crystal & space group & system & theory & electron affinity [eV] \\
\hline
SnSi2Ge3 & P3m1 & (11-20) surface, 4.0 Å film, hydrogen-capped & r²SCAN & 2.82 \\